Simulation summary

r2SCAN+rVV10 predicts that an inhibitor layer of phenylphosphonic acid (bound by PhPO3H2 → PC6H6O3* + ½ H2) on bare Mo(110) surface (A = 1.54 nm², θ = 0.7 molecules nm⁻²) has a mean length of the O-Mo bonds to the surface of 2.10 Å, a mean length of the C-Mo bonds to the surface of 2.42 Å, a mean Bader charge of a molecule's largest adsorbed fragment of -1.86 e and a change in the cell's dipole moment from the uninhibited surface (positive if its positive end points outward) of 0.55 e Å.